{"formula": "MgXe2", "sg": "P4/nmm", "xc": "r²SCAN+rVV10", "Xe 5p orbital occupancy per atom": 6.0, "mean energy of the filled xenon 5p states measured from the Fermi level [eV]": -5.25}
{"formula": "orthorhombic calcium magnesium titanium oxide CaMg14TiO16", "sg": "Pmmm", "xc": "r²SCAN+U", "Ti 3d orbital occupancy per atom": 2.7, "centre of gravity of the occupied Ti 3d states with respect to the top of the valence band [eV]": -1.91, "O 2p orbital occupancy per atom": 5.5, "centre of gravity of the occupied O 2p states with respect to the top of the valence band [eV]": -6.00}
{"formula": "TmCo3B2", "sg": "P6/mmm", "xc": "r²SCAN", "Tm 5d orbital occupancy per atom": 2.3, "mean energy of the filled thulium 5d states measured from the Fermi level [eV]": -2.92, "Co 3d orbital occupancy per atom": 7.8, "mean energy of the filled cobalt 3d states measured from the Fermi level [eV]": -2.13, "B 2p orbital occupancy per atom": 2.6, "mean energy of the filled boron 2p states measured from the Fermi level [eV]": -4.00}
{"formula": "orthorhombic Ir2GeAs", "sg": "Pmc2_1", "xc": "r²SCAN", "As 4s orbital occupancy per atom": 1.6, "mean energy of the filled arsenic 4s states measured from the Fermi level [eV]": -12.52, "As 4p orbital occupancy per atom": 3.3, "mean energy of the filled arsenic 4p states measured from the Fermi level [eV]": -5.27}
{"formula": "orthorhombic C5H9FN2O3", "sg": "P2_12_12_1", "xc": "r²SCAN+rVV10", "C 2p orbital occupancy per atom": 2.3, "centre of gravity of the occupied C 2p states with respect to the top of the valence band [eV]": -5.26, "H 1s orbital occupancy per atom": 0.6, "centre of gravity of the occupied H 1s states with respect to the top of the valence band [eV]": -6.04, "O 2p orbital occupancy per atom": 4.7, "centre of gravity of the occupied O 2p states with respect to the top of the valence band [eV]": -2.53}
{"formula": "Y12Co6Ga", "sg": "Im-3", "xc": "r²SCAN", "Ga 4p orbital occupancy per atom": 2.7, "mean energy of the filled gallium 4p states measured from the Fermi level [eV]": -1.28}
{"formula": "hexagonal La-Ni-In compound La6NiIn2", "sg": "P-62m", "xc": "r²SCAN", "La 5d orbital occupancy per atom": 2.2, "mean energy of the filled lanthanum 5d states measured from the Fermi level [eV]": -1.26, "La 4f orbital occupancy per atom": 0.1, "mean energy of the filled lanthanum 4f states measured from the Fermi level [eV]": -0.97, "Ni 3d orbital occupancy per atom": 8.8, "mean energy of the filled nickel 3d states measured from the Fermi level [eV]": -2.10}
{"formula": "monoclinic V2Zn2Cu3CsO10Cl", "sg": "C2", "xc": "r²SCAN+U", "V 3d orbital occupancy per atom": 2.9, "centre of gravity of the occupied V 3d states with respect to the top of the valence band [eV]": -4.12, "O 2p orbital occupancy per atom": 5.0, "centre of gravity of the occupied O 2p states with respect to the top of the valence band [eV]": -3.35, "Cl 3p orbital occupancy per atom": 5.7, "centre of gravity of the occupied Cl 3p states with respect to the top of the valence band [eV]": -0.97}